reconstructed, initially unterminated m-HfO2(001) with 2 F substituting for each O (2.8 per nm²), recoil ejection of Hf from the surface, out-of-plane outward kick to Hf, recoil energy 17.24 eV, surface bonds 4 Hf-O and 2 Hf-F, 1.21 Å below the highest atom, 1.06 nm² cell, T 0 K, one MD run
functional: r2SCAN molecular dynamics
gain in potential energy (at 13.74 fs): 2.12 eV
gain in potential energy (at 25.52 fs): 3.67 eV
gain in potential energy (at 41.54 fs): 6.33 eV
gain in potential energy (at 58.96 fs): 8.58 eV
gain in potential energy (at 79.94 fs): 9.83 eV
gain in potential energy (at 109.33 fs): 10.30 eV

Si(100)-(2×1), with one F on each dimer atom, one impact of a neutral 75 eV Ar atom, incident along the normal, aimed at a point 0.1 Å from the middle of the widest gap between the top atoms, on a line that passes 1.89 Å from Si 1.2 Å below the top and 0.15 Å from Si 2.5 Å below the top, slab at 0 K, depths below the host's highest atom, negative above it
functional: r2SCAN molecular dynamics
remark: one trajectory, not a mean
gain in potential energy (at 504.9 fs): 14.16 eV